Calculated properties

PET-OMat-S (machine-learned potential) gives CuMgKSe2 (P2/c) (pressure: 6 GPa) a volume of 22.1 A^3/atom.

PET-OMAD-S (machine-learned potential) predicts that Ca2Os2Ge2C (C2/m) has a volume of 17.7 A^3/atom.